Simulation summary

[ωB97M-V/SMD//B3LYP-D4 with no outer waters] [VOF3(OH)]²⁻ dianion in the aqueous phase, distorted trigonal bipyramidal, doublet: lowest Wiberg bond order from V to F = 0.44, highest Wiberg bond order from V to F = 0.47, Wiberg bond order from V to oxo = 1.79, Wiberg bond order from V to hydroxide = 0.61